Computed values

According to r2SCAN, In4Ga2Sb3As3 (P-4m2) (1 + 1 superlattice) has a volume of 29.8 Å^3/atom.